{"compound": "tetragonal HgInGa4Se8", "space_group": "P-42m", "method": "r²SCAN", "formation energy [eV/atom]": -0.57}
{"compound": "tetragonal ScS4", "space_group": "P4/mcc", "method": "r²SCAN", "formation energy [eV/atom]": -0.90}
{"compound": "trigonal PtAuSb2", "space_group": "P-3m1", "method": "PET-OMat-S (machine-learned potential)", "elastic constant C44 [GPa]": 14.43, "Poisson's ratio (Hill average)": 0.384, "longitudinal speed of sound in a polycrystal [km/s]": 3.237, "transverse speed of sound in a polycrystal [km/s]": 1.406, "elastic Debye temperature [K]": 166.2}
{"compound": "tetragonal TiMn2Ga5", "space_group": "I4/mmm", "method": "PET-OMat-S (machine-learned potential)", "bulk modulus [GPa]": 107}